Simulation summary

## LaF₂I (R3̄m, No. 166), +1.5% biaxial strain parallel to (0001)
r²SCAN+D3(BJ) results
remark: doubtful: two programs disagree under rev-vdW-DF2
calculated band gap: 3.48 eV

## SnTiBa₂O₆ (P4/mmm, No. 123), +1.5% [001] uniaxial strain
HSE06 results
calculated band gap: 3.21 eV

## Zn₃MgCa₄Ge₄ (Imm2, No. 44), with the lattice vectors of Ba₄MgZn₃Ge₄
r²SCAN results
calculated band gap: 0.00 eV

## CoFeMn₂C₄ (I4̄, No. 82), uniaxial ε_[001] = -3.6%, ε_⊥ = 0
r²SCAN results
calculated band gap: 0.00 eV